DFT results

| Crystal | Space group | Case | Functional | Density of states within about 0.2 eV of the Fermi level [states/eV per atom] | Energy relative to the unstrained cell [meV/atom] | Mean in-plane stress, positive in tension [GPa] |
|---|---|---|---|---|---|---|
| Zr2CoNiIn | Cmmm | -0.75% biaxial strain in the (001) plane | PBEsol | 0.745 | 1.324 | -1.498 |